Relaxed structures from a DFT study of interstitial Cu near the interface of amorphous Al2O3 on amorphous InGaZnO4

They can include metastable forms and reference structures, such as a clean host or a free molecule. Learned potentials proposed many of the starting structures, and made any amorphous part.

A periodic cell (Al52CuGa20In20O158Zn20, charge +2, net moment 1 μB), relaxed in r2SCAN:
271
Lattice="11 0 0 0 11 0 0 0 25.6374" pbc="T T T"
O 7.571 9.49 0.224
O 0.274 9.919 0.238
Ga 8.306 3.758 0.311
In 2.581 3.95 0.506
Zn 6.944 0.262 0.682
Zn 3.545 0.543 0.672
O 5.704 7.196 0.672
In 9.407 9.094 1.046
Ga 5.694 5.307 1.082
O 8.976 5.331 1.103
In 3.577 7.517 1.085
O 1.39 7.724 1.147
O 5.843 3.23 1.182
In 10.952 6.144 1.165
O 3.841 5.387 1.345
O 9.087 2.663 1.609
Zn 10.992 2.897 1.635
O 3.335 9.831 1.62
O 0.412 0.971 1.745
O 3.089 2.196 1.663
Zn 1.455 9.653 1.838
O 0.938 4.472 2.196
O 5.826 0.292 2.374
O 9.633 7.556 2.538
O 8.785 10.609 2.467
Ga 5.782 2.128 2.582
O 6.387 5.56 2.881
Zn 8.443 5.825 2.947
Ga 10.355 0.319 3.083
O 4.284 7.707 3.108
Ga 2.831 2.022 3.454
Zn 8.841 2.891 3.497
O 0.393 9.746 3.504
In 4.258 9.892 3.509
O 1.019 6.713 3.744
O 7.144 2.116 3.842
O 4.582 2.697 3.914
Zn 4.965 4.706 3.961
Ga 1.332 4.871 3.987
Ga 10.719 8.005 3.969
In 7.347 10.927 4.11
O 2.918 0.383 4.242
Zn 2.837 7.136 4.248
O 9.357 4.556 4.261
In 6.009 7.323 4.308
O 1.643 3.015 4.401
O 10.104 1.485 4.495
O 6 9.392 4.505
O 3.203 5.213 4.611
O 7.914 6.897 4.994
Zn 1.573 10.199 5.046
O 2.922 8.832 5.144
Ga 5.712 2.445 5.501
O 8.727 10.078 5.474
O 6.149 4.256 5.56
Zn 0.122 2.964 5.673
O 10.641 8.172 5.781
O 0.851 4.91 5.93
In 8.264 4.99 5.945
O 6.569 0.916 5.951
O 5.085 6.826 6.191
In 2.791 4.08 6.418
In 9.729 0.568 6.458
In 8.636 8.24 6.548
O 4.148 2.397 6.651
Zn 0.285 6.559 6.695
O 0.795 10.778 6.748
In 3.842 8.283 6.929
Zn 2.74 0.929 7.069
O 9.722 2.651 7.058
O 1.513 2.55 7.226
O 9.412 6.307 7.348
O 4.141 10.383 7.319
Zn 5.679 5.364 7.371
O 1.693 7.699 7.623
In 6.332 10.807 7.641
O 7.434 4.459 7.815
O 7.037 8.81 7.782
Ga 0.756 9.307 7.883
O 8.403 0.437 8.129
O 3.997 4.56 8.166
In 8.042 2.557 8.522
Ga 4.361 2.653 8.607
O 6.04 1.864 8.699
O 10.082 9.089 8.687
In 0.194 3.043 8.789
Zn 8.668 5.507 8.975
O 4.177 8.278 9.039
O 3.294 1.106 9.107
Ga 3.859 10.182 9.227
O 1.922 9.748 9.359
O 5.934 6.045 9.455
O 10.905 1.159 9.632
Zn 2.149 7.686 9.588
In 6.287 8.149 9.608
O 9.39 3.784 9.704
O 5.692 10.321 9.826
In 9.335 10.903 9.954
Zn 1.62 0.523 10.087
O 1.538 3.906 10.123
Ga 4.386 5.228 10.095
O 8.277 7.033 10.178
Ga 9.891 7.947 10.2
O 4.38 3.365 10.422
O 0.391 6.979 10.45
Zn 6.09 1.181 10.559
O 8.034 1.469 10.594
O 3.044 6.42 10.708
Ga 2.76 3.022 11.266
Zn 6.965 5.904 11.354
O 9.674 9.404 11.373
In 1.219 5.446 11.61
O 2.145 1.38 11.699
In 9.154 2.746 11.758
O 3.518 9.287 11.809
O 5.13 5.709 11.939
Ga 4.221 7.407 11.954
O 6.021 8.21 11.98
O 5.256 1.085 12.251
O 10.578 4.099 12.387
O 8.034 4.686 12.398
Zn 5.178 10.162 12.419
O 2.626 4.236 12.644
O 10.163 1.091 12.768
Cu 9.539 5.774 12.851
Ga 0.986 1.188 13.086
Ga 9.9 9.015 13.179
O 8.625 7.585 13.316
Ga 2.399 9.104 13.312
Zn 4.246 4.803 13.476
O 3.252 7.301 13.489
O 0.629 8.344 13.477
Ga 5.948 1.99 13.638
O 7.823 2.22 13.655
O 0.319 5.814 13.705
Ga 6.886 8.216 13.753
O 1.659 10.737 13.915
O 5.855 3.794 13.974
O 6.437 10.016 14.018
Al 7.692 4.061 14.085
Al 0.082 4.071 14.211
O 0.978 2.55 14.262
O 9.561 9.954 14.697
In 9.333 1.068 14.79
Al 0.661 7.131 14.796
O 9.402 3.814 14.874
O 7.492 5.586 15.045
O 3.242 9.225 15.07
O 5.777 7.547 15.197
O 5.373 1.376 15.316
O 4.159 5.673 15.337
Al 3.717 7.494 15.302
Al 6.253 10.841 15.592
O 2.047 6.776 15.744
Al 2.071 10.418 15.665
O 3.126 3.384 15.786
Al 5.852 5.687 15.837
O 10.257 7.267 15.819
Al 1.438 2.53 16.039
O 0.751 4.307 15.967
Al 2.524 5.042 16.089
Al 8.655 6.506 16.123
O 7.848 0.327 16.193
O 2.276 1.014 16.278
O 8.166 8.259 16.328
Al 9.858 9.014 16.254
O 0.586 9.63 16.334
O 10.555 1.901 16.421
Al 4.644 2.709 16.367
Al 9.733 3.521 16.708
O 5.777 4.073 16.733
O 5.567 9.729 16.756
Al 6.515 8.196 16.934
O 8.921 5.116 17.214
O 8.058 2.789 17.261
O 4.015 7.656 17.29
O 6.676 6.367 17.372
O 2.795 10.173 17.644
Al 7.264 4.314 17.657
Al 7.892 1.123 17.774
Al 4.248 9.309 17.848
O 4.335 1.925 17.898
O 2.55 5.205 17.854
O 1.556 2.598 18.021
Al 1.063 9.592 18.047
Al 2.67 1.075 18.122
Al 2.769 6.876 18.333
O 10.167 9.105 18.393
O 10.329 3.498 18.484
O 1.399 7.956 18.545
O 6.492 0.506 18.641
Al 10.915 1.785 18.645
O 9.351 0.795 18.712
Al 1.186 4.305 18.657
O 6.747 8.49 18.708
O 0.909 0.204 18.795
O 0.134 5.738 18.848
Al 9.471 5.048 19.205
Al 7.217 6.786 19.169
Al 10.723 7.428 19.226
O 8.964 6.849 19.286
O 7.478 4.75 19.352
Al 5.138 1.514 19.465
O 4.564 9.348 19.631
Al 9.491 10.279 19.611
Al 6.393 9.958 19.803
O 3.356 0.901 19.864
O 3.467 6.739 19.95
O 0.471 1.912 20.425
O 6 2.806 20.447
O 1.885 4.242 20.351
O 5.957 6.392 20.361
O 8.018 10.163 20.495
Al 0.999 0.192 20.697
Al 6.155 4.626 20.811
Al 4.85 7.765 20.755
O 2.098 9.762 20.829
O 5.579 0.357 20.875
O 9.784 4.723 20.93
Al 3.78 10.492 20.942
O 0.128 7.485 20.956
O 10.48 10.33 21.026
Al 2.957 5.478 21.071
O 6.214 8.788 21.449
Al 1.297 2.996 21.485
O 4.383 4.574 21.645
Al 6.606 1.667 21.826
Al 0.06 5.8 21.805
Al 1.678 8.179 21.762
O 3.62 8.236 22.015
Al 7.603 9.624 22.135
O 8.276 2.349 22.25
O 1.822 6.285 22.156
O 7.2 4.861 22.311
Al 8.889 4.205 22.391
O 1.002 0.469 22.507
O 2.691 2.458 22.505
O 0.423 3.973 22.636
Al 10.616 10.239 22.844
O 3.875 10.94 22.755
Al 4.142 3.371 22.928
O 6.991 0.107 23.003
O 9.075 9.085 22.978
O 5.614 2.404 23.131
O 9.789 5.956 23.076
Al 2.468 0.85 23.302
O 0.775 8.86 23.263
O 5.032 6.439 23.619
Al 4.147 7.907 23.646
Al 6.589 5.763 23.72
Al 5.354 10.833 23.747
Al 9.282 7.471 23.765
Al 8.714 1.731 23.873
O 10.011 0.537 24.171
O 9.319 3.553 24.213
O 7.586 7.175 24.202
Al 0.109 3.937 24.337
O 5.362 9.127 24.252
O 4.062 3.478 24.696
O 2.83 8.054 24.778
O 2.145 0.529 24.962
Al 5.719 2.65 25.027
Al 1.046 8.401 25.01
O 6.7 4.614 25.111
O 5.201 0.813 25.239
O 7.508 1.959 25.183
O 1.003 5.151 25.223
O 10.274 7.668 25.229
Al 6.558 8.227 25.208
O 0.593 2.579 25.35
Al 0.44 0.747 25.499

A periodic cell (Al52CuGa20In20O158Zn20, charge +3), relaxed in r2SCAN:
271
Lattice="11 0 0 0 11 0 0 0 25.6374" pbc="T T T"
O 7.569 9.48 0.227
O 0.271 9.912 0.236
Ga 8.288 3.757 0.273
In 2.581 3.95 0.501
Zn 6.923 0.238 0.696
Zn 3.539 0.537 0.675
O 5.695 7.184 0.661
Ga 5.684 5.296 1.093
O 8.97 5.316 1.106
In 3.571 7.515 1.088
O 1.388 7.721 1.145
In 9.406 9.093 1.051
O 5.838 3.229 1.184
In 10.959 6.142 1.168
O 3.832 5.387 1.343
O 9.108 2.744 1.619
Zn 0.027 2.888 1.635
O 3.337 9.818 1.615
O 0.388 0.965 1.733
O 3.076 2.194 1.657
Zn 1.457 9.649 1.838
O 0.935 4.479 2.191
O 5.813 0.292 2.377
O 9.636 7.544 2.535
O 8.777 10.623 2.451
Ga 5.788 2.128 2.59
O 6.387 5.556 2.884
Zn 8.436 5.833 2.961
Ga 10.354 0.305 3.087
O 4.291 7.696 3.109
Ga 2.838 2.02 3.453
Zn 8.849 2.884 3.52
O 0.39 9.738 3.498
In 4.26 9.886 3.508
O 1.028 6.712 3.74
O 7.158 2.105 3.833
O 4.587 2.696 3.918
Zn 4.976 4.704 3.981
Ga 1.339 4.868 3.986
Ga 10.719 7.996 3.973
In 7.344 10.921 4.114
O 2.915 0.375 4.222
O 9.352 4.563 4.25
Zn 2.845 7.13 4.253
In 6.015 7.322 4.323
O 1.634 3.012 4.377
O 10.105 1.49 4.481
O 6.003 9.385 4.499
O 3.207 5.208 4.612
O 7.923 6.899 5
Zn 1.58 10.193 5.041
O 2.93 8.825 5.139
Ga 5.695 2.437 5.52
O 8.741 10.073 5.456
O 6.161 4.243 5.571
Zn 0.136 2.955 5.671
O 10.649 8.166 5.781
O 6.54 0.896 5.937
O 0.853 4.906 5.922
In 8.282 4.993 5.953
O 5.085 6.817 6.198
In 9.731 0.572 6.444
In 2.79 4.084 6.431
In 8.647 8.251 6.569
O 4.137 2.396 6.659
Zn 0.292 6.551 6.697
O 0.79 10.773 6.733
In 3.839 8.27 6.941
O 9.714 2.659 7.042
Zn 2.732 0.922 7.077
O 1.506 2.538 7.201
O 9.422 6.307 7.348
O 4.122 10.37 7.318
Zn 5.695 5.365 7.381
O 1.704 7.687 7.614
In 6.312 10.807 7.644
O 7.445 4.48 7.824
O 7.034 8.812 7.795
Ga 0.753 9.293 7.859
O 8.391 0.446 8.096
O 4.007 4.565 8.158
In 8.046 2.57 8.519
Ga 4.354 2.651 8.623
O 10.066 9.061 8.637
O 6.042 1.879 8.687
In 0.205 3.033 8.778
Zn 8.697 5.521 8.982
O 3.283 1.101 9.106
O 4.176 8.271 9.056
Ga 3.841 10.174 9.227
O 1.901 9.733 9.343
O 5.933 6.035 9.469
O 10.905 1.16 9.631
Zn 2.122 7.66 9.59
In 6.287 8.156 9.634
O 9.412 3.8 9.694
O 5.676 10.343 9.813
In 9.329 10.9 9.895
O 1.613 3.902 10.034
Zn 1.614 0.504 10.097
Ga 4.353 5.232 10.073
O 8.267 7.044 10.194
Ga 9.895 7.942 10.182
O 4.376 3.376 10.428
O 0.359 6.914 10.392
Zn 6.106 1.19 10.553
O 8.05 1.482 10.565
O 3.017 6.4 10.711
Ga 2.752 3.016 11.276
Zn 6.986 5.811 11.326
O 9.749 9.436 11.305
In 1.074 5.325 11.554
O 2.142 1.369 11.706
In 9.22 2.707 11.741
O 3.426 9.309 11.781
O 5.154 5.734 11.923
Ga 4.181 7.429 11.904
O 5.927 8.295 11.953
O 5.209 1.172 12.216
O 10.898 3.65 12.325
O 8.24 4.79 12.421
Zn 5.021 10.262 12.395
O 2.615 4.255 12.648
O 10.122 0.886 12.796
Ga 0.944 1.171 13.059
Cu 9.317 6.292 13.056
Ga 9.936 9.307 13.144
O 8.489 7.952 13.292
Ga 2.341 9.071 13.304
Zn 4.242 4.85 13.442
O 0.547 8.317 13.432
O 3.252 7.307 13.461
Ga 5.944 2.053 13.602
O 7.82 2.247 13.561
O 0.094 5.719 13.61
Ga 6.738 8.374 13.718
O 5.908 3.879 13.915
O 1.607 10.699 13.9
Al 7.756 4.086 14.043
O 6.286 10.142 14.002
Al 0.06 3.957 14.126
O 0.933 2.424 14.343
Al 0.573 7.042 14.696
In 9.318 1.14 14.825
O 9.58 10.024 14.766
O 9.4 3.686 14.866
O 7.553 5.617 15.015
O 3.209 9.212 15.064
O 5.777 7.581 15.184
O 5.347 1.468 15.286
O 4.161 5.685 15.324
Al 3.676 7.486 15.283
O 1.987 6.728 15.624
Al 2.047 10.414 15.644
Al 6.182 10.92 15.596
O 3.107 3.393 15.781
Al 5.877 5.704 15.774
O 10.219 7.253 15.775
O 0.71 4.281 15.927
Al 1.442 2.506 16.067
Al 2.483 5.038 16.056
O 7.787 0.393 16.169
Al 8.613 6.541 16.19
Al 9.881 9.01 16.244
O 2.3 0.995 16.287
Al 4.632 2.752 16.371
O 8.188 8.312 16.376
O 0.595 9.617 16.353
O 10.567 1.883 16.522
Al 9.781 3.539 16.708
O 5.795 4.103 16.699
O 5.544 9.758 16.751
Al 6.523 8.243 16.911
O 8.944 5.115 17.213
O 8.083 2.799 17.284
O 6.733 6.395 17.318
O 3.972 7.651 17.268
Al 7.278 4.312 17.637
O 2.797 10.171 17.68
Al 7.883 1.132 17.775
O 2.502 5.218 17.822
Al 4.241 9.296 17.849
O 4.347 1.949 17.896
O 1.577 2.597 18.025
Al 2.684 1.069 18.123
Al 1.075 9.593 18.06
Al 2.761 6.869 18.337
O 10.178 9.099 18.416
O 10.357 3.519 18.497
O 6.487 0.507 18.646
Al 10.905 1.773 18.6
O 1.396 7.948 18.558
O 9.334 0.788 18.718
Al 1.185 4.29 18.671
O 6.712 8.489 18.7
O 0.902 0.203 18.802
O 0.141 5.742 18.915
Al 9.463 5.043 19.212
Al 7.206 6.79 19.151
Al 10.714 7.442 19.222
O 7.466 4.766 19.333
O 8.96 6.852 19.279
Al 5.141 1.524 19.461
O 4.557 9.346 19.64
Al 9.486 10.277 19.612
Al 6.385 9.963 19.802
O 3.367 0.913 19.861
O 3.474 6.726 19.942
O 0.46 1.914 20.415
O 5.997 2.815 20.448
O 1.902 4.228 20.35
O 5.955 6.397 20.355
O 8.012 10.14 20.493
Al 0.984 0.198 20.694
Al 6.152 4.632 20.804
Al 4.847 7.77 20.754
O 2.097 9.772 20.836
O 5.582 0.362 20.88
O 9.755 4.718 20.939
Al 3.78 10.508 20.935
O 0.116 7.488 20.967
O 10.475 10.316 21.032
Al 2.96 5.471 21.063
Al 1.298 2.982 21.481
O 6.2 8.789 21.464
O 4.382 4.58 21.658
Al 6.598 1.669 21.821
Al 0.039 5.772 21.814
Al 1.684 8.2 21.773
O 3.607 8.211 22.019
O 1.798 6.294 22.118
Al 7.599 9.618 22.137
O 8.265 2.343 22.247
O 7.186 4.858 22.31
Al 8.862 4.183 22.394
O 0.992 0.474 22.508
O 2.692 2.449 22.504
O 0.434 3.981 22.626
Al 10.608 10.238 22.849
O 3.873 10.931 22.753
Al 4.141 3.362 22.93
O 7.004 0.11 23.012
O 9.07 9.076 22.98
O 5.611 2.393 23.136
O 9.781 5.954 23.081
Al 2.464 0.841 23.301
O 0.771 8.86 23.264
O 5.024 6.439 23.628
Al 6.582 5.761 23.72
Al 4.145 7.915 23.651
Al 5.356 10.835 23.745
Al 9.275 7.468 23.771
Al 8.689 1.699 23.865
O 9.999 0.524 24.169
O 9.313 3.545 24.199
O 7.58 7.167 24.205
Al 0.104 3.928 24.328
O 5.361 9.128 24.254
O 4.06 3.475 24.696
O 2.823 8.048 24.775
O 2.142 0.519 24.96
Al 5.708 2.64 25.034
Al 1.042 8.398 25.014
O 6.693 4.612 25.108
O 5.201 0.807 25.242
O 7.512 1.96 25.199
O 0.996 5.144 25.216
O 10.269 7.659 25.234
Al 6.554 8.224 25.209
O 0.583 2.569 25.339
Al 0.434 0.739 25.491

A periodic cell (Al52CuGa20In20O158Zn20, charge +3), relaxed in r2SCAN:
271
Lattice="11 0 0 0 11 0 0 0 25.6374" pbc="T T T"
O 7.571 9.493 0.217
O 0.272 9.919 0.228
Ga 8.304 3.761 0.296
In 2.587 3.954 0.505
Zn 6.95 0.264 0.684
Zn 3.546 0.547 0.669
O 5.7 7.198 0.661
In 9.407 9.098 1.035
Ga 5.696 5.311 1.072
O 8.982 5.327 1.103
In 3.577 7.522 1.08
O 1.392 7.729 1.145
O 5.842 3.236 1.171
In 10.958 6.147 1.165
O 3.842 5.39 1.351
O 9.093 2.679 1.603
Zn 0 2.898 1.625
O 3.327 9.842 1.625
O 0.411 0.971 1.737
O 3.089 2.198 1.667
Zn 1.448 9.661 1.83
O 0.939 4.471 2.197
O 5.817 0.297 2.373
O 8.773 10.628 2.446
O 9.628 7.564 2.53
Ga 5.765 2.135 2.569
O 6.387 5.569 2.871
Zn 8.442 5.835 2.942
Ga 10.343 0.33 3.071
O 4.283 7.719 3.102
Ga 2.826 2.029 3.458
Zn 8.831 2.903 3.486
O 0.381 9.756 3.496
In 4.247 9.905 3.511
O 1.006 6.716 3.736
O 7.132 2.131 3.825
O 4.577 2.713 3.907
Zn 4.952 4.722 3.936
Ga 1.325 4.878 3.985
Ga 10.713 8.014 3.959
In 7.335 10.938 4.09
Zn 2.825 7.145 4.223
O 2.918 0.402 4.272
O 9.361 4.558 4.26
In 6.008 7.337 4.29
O 1.648 3.025 4.419
O 10.101 1.501 4.484
O 5.987 9.408 4.519
O 3.196 5.228 4.607
O 7.916 6.902 4.967
Zn 1.554 10.211 5.035
O 2.899 8.84 5.127
O 8.726 10.084 5.44
Ga 5.72 2.465 5.479
O 6.146 4.278 5.544
Zn 0.115 2.982 5.673
O 10.641 8.182 5.775
O 6.605 0.955 5.949
O 0.845 4.92 5.932
In 8.258 5 5.934
O 5.095 6.842 6.18
In 9.716 0.577 6.427
In 2.789 4.086 6.405
In 8.631 8.245 6.507
O 4.155 2.408 6.64
Zn 0.273 6.566 6.69
O 0.787 10.796 6.747
In 3.838 8.294 6.895
Zn 2.746 0.942 7.028
O 9.731 2.655 7.072
O 1.52 2.568 7.249
Zn 5.67 5.361 7.337
O 9.394 6.317 7.346
O 4.151 10.395 7.293
O 1.686 7.708 7.619
In 6.332 10.82 7.609
O 7.045 8.832 7.739
O 7.424 4.45 7.803
Ga 0.763 9.319 7.872
O 8.411 0.442 8.113
O 4.002 4.564 8.164
In 8.03 2.553 8.51
Ga 4.355 2.652 8.595
O 6.032 1.856 8.702
O 10.097 9.108 8.697
In 0.178 3.054 8.787
Zn 8.626 5.511 8.97
O 4.167 8.289 9.003
O 3.291 1.107 9.088
Ga 3.859 10.196 9.195
O 5.948 6.067 9.441
O 1.926 9.766 9.357
In 6.278 8.156 9.534
Zn 2.177 7.702 9.568
O 10.885 1.217 9.743
O 9.36 3.78 9.728
O 5.692 10.299 9.819
In 9.343 10.889 9.924
Zn 1.622 0.55 10.07
Ga 4.417 5.224 10.075
O 1.47 3.915 10.187
O 8.287 7.054 10.162
Ga 9.902 7.953 10.191
O 4.356 3.365 10.415
Zn 6.083 1.159 10.547
O 0.414 7.014 10.477
O 8.026 1.433 10.59
O 3.075 6.431 10.689
Ga 2.747 3.041 11.274
Zn 6.963 6.066 11.405
O 9.675 9.402 11.378
In 1.278 5.512 11.614
O 2.182 1.38 11.699
In 9.18 2.694 11.721
O 3.583 9.259 11.827
O 5.135 5.67 11.924
Ga 4.254 7.385 11.961
O 6.093 8.12 12.02
O 5.29 1.062 12.257
O 10.48 4.182 12.427
O 8.049 4.816 12.437
Zn 5.225 10.14 12.434
O 2.609 4.258 12.662
O 10.197 1.108 12.774
Cu 9.558 5.744 12.901
Ga 1.027 1.181 13.085
Ga 9.949 9.001 13.161
O 8.705 7.503 13.308
Ga 2.432 9.087 13.309
Zn 4.256 4.798 13.478
O 3.266 7.268 13.483
O 0.661 8.326 13.487
Ga 5.982 1.992 13.622
O 7.863 2.25 13.618
O 0.273 5.835 13.721
Ga 6.927 8.174 13.796
O 1.674 10.718 13.906
O 5.886 3.799 13.951
O 6.481 9.982 14.018
Al 7.709 4.074 14.106
O 0.992 2.565 14.239
Al 0.089 4.074 14.261
O 9.562 9.923 14.675
In 9.348 1.047 14.778
Al 0.649 7.153 14.841
O 9.407 3.835 14.895
O 7.499 5.594 15.06
O 3.257 9.207 15.061
O 5.778 7.533 15.207
O 5.414 1.373 15.302
O 4.173 5.658 15.339
Al 3.73 7.478 15.299
Al 6.274 10.826 15.587
O 2.057 6.756 15.729
Al 2.085 10.4 15.663
O 3.147 3.367 15.776
Al 5.861 5.681 15.853
O 10.247 7.254 15.864
Al 1.452 2.523 16.031
O 0.787 4.311 15.959
Al 2.55 5.027 16.09
O 7.873 0.306 16.186
Al 8.637 6.498 16.183
O 2.279 1.002 16.263
O 8.15 8.265 16.297
Al 9.85 9.011 16.267
O 0.591 9.608 16.314
O 10.558 1.9 16.384
Al 4.66 2.69 16.364
Al 9.709 3.488 16.727
O 5.786 4.064 16.734
O 5.567 9.726 16.748
Al 6.511 8.195 16.942
O 8.915 5.083 17.233
O 8.049 2.762 17.262
O 4.024 7.645 17.286
O 6.704 6.367 17.372
O 2.795 10.158 17.62
Al 7.262 4.284 17.68
Al 7.899 1.096 17.776
Al 4.251 9.303 17.847
O 4.343 1.902 17.887
O 2.565 5.196 17.852
O 1.56 2.588 18.009
Al 1.065 9.582 18.036
Al 2.674 1.061 18.116
Al 2.78 6.867 18.336
O 10.165 9.099 18.371
O 10.33 3.474 18.482
O 1.401 7.943 18.526
O 6.496 0.488 18.634
O 9.364 0.78 18.704
Al 10.927 1.773 18.666
Al 1.2 4.294 18.655
O 6.759 8.485 18.706
O 0.92 0.194 18.785
O 0.139 5.719 18.834
Al 9.476 5.032 19.206
Al 7.223 6.78 19.179
Al 10.733 7.41 19.211
O 8.974 6.839 19.265
O 7.48 4.741 19.363
Al 5.14 1.5 19.463
O 4.568 9.337 19.625
Al 9.495 10.265 19.609
Al 6.397 9.948 19.808
O 3.36 0.885 19.853
O 3.469 6.734 19.952
O 1.891 4.233 20.347
O 0.484 1.9 20.426
O 6 2.796 20.438
O 5.957 6.384 20.357
O 8.024 10.159 20.494
Al 1.011 0.177 20.696
Al 6.151 4.617 20.815
Al 4.854 7.758 20.76
O 2.104 9.748 20.816
O 5.582 0.347 20.869
O 9.789 4.715 20.928
O 0.138 7.47 20.941
Al 3.785 10.48 20.943
O 10.491 10.313 21.016
Al 2.961 5.47 21.071
O 6.222 8.781 21.442
Al 1.304 2.99 21.487
O 4.385 4.565 21.641
Al 6.608 1.661 21.823
Al 0.064 5.788 21.809
Al 1.685 8.174 21.761
O 3.624 8.239 22.013
Al 7.606 9.621 22.136
O 8.277 2.347 22.243
O 1.825 6.283 22.151
O 7.199 4.858 22.307
Al 8.886 4.202 22.388
O 1.01 0.456 22.502
O 2.696 2.45 22.501
O 0.435 3.976 22.633
Al 10.619 10.232 22.841
O 3.879 10.936 22.75
Al 4.144 3.365 22.928
O 6.993 0.105 22.999
O 9.08 9.081 22.974
O 5.615 2.399 23.127
O 9.789 5.954 23.07
Al 2.472 0.843 23.3
O 0.776 8.85 23.254
O 5.032 6.438 23.603
Al 4.15 7.908 23.645
Al 6.59 5.766 23.714
Al 5.357 10.834 23.748
Al 9.284 7.468 23.763
Al 8.716 1.729 23.867
O 10.014 0.536 24.161
O 9.323 3.553 24.204
O 7.587 7.177 24.196
O 5.364 9.127 24.246
Al 0.113 3.938 24.334
O 4.064 3.478 24.694
O 2.831 8.054 24.774
O 2.147 0.528 24.959
Al 5.72 2.647 25.023
Al 1.047 8.398 25.005
O 6.704 4.62 25.105
O 5.205 0.814 25.239
O 7.513 1.962 25.18
O 1.006 5.151 25.223
O 10.277 7.664 25.226
Al 6.559 8.23 25.204
O 0.594 2.578 25.343
Al 0.441 0.747 25.49
